Calculations on interstitially incorporated Ru in amorphous Ge2As3Se5 (total cell charge 0, mean over cells of the lowest-energy site) with r²SCAN (remark: a learned potential made the glass; the guest binds to a flaw of the glass in some cells) yield a QTAIM charge of Ru of 0.22 e and a N↑ − N↓ of 0.0 Bohr magnetons.
With r2SCAN on r2SCAN+rVV10 geometries, we obtain for a surface Ru atom (bonded to O and 9 Ru, and to N of the adsorbate; 1.1 Å below the adsorbate-free surface's top heavy atom; one of 2 alike) beside intact adsorbed NH on O(2×2)/Ru(0001) surface with hcp-site O at 1/4 ML coverage (at a coverage of 0.99/nm²) an initial-state Bader charge of Ru (no core hole) of 0.41 e and a Bader charge of Ru with the core hole (hole charge included) of 0.08 e.
With r²SCAN, we obtain for interstitially incorporated Ru in amorphous TiSi2O6 (charge state 0, averaged over cells) (remark: a learned potential made the glass) a QTAIM charge of Ru at the start of migration of 0.58 e, a net spin moment at the initial site of the migration path of 1 Bohr magnetons, a nearest-neighbor distance of Ru in the initial state of migration of 2.02 Å and a lattice strain energy of the amorphous network before the migration jump of 1.11 eV.
With r2SCAN on r2SCAN+rVV10 geometries, we obtain for a surface Ru atom (bonded to 6 Al and 4 Ru, and to 2 C of the adsorbate; 0.2 Å above the adsorbate-free surface's top heavy atom) beside intact adsorbed NiCp2 on clean RuAl(110) (at a coverage of 1.00/nm²) (remark: partly dissociated, with a bond stretched by over 18%) an initial-state Bader charge of Ru (no core hole) of -1.42 e and a Bader charge of Ru with the core hole (hole charge included) of -1.33 e.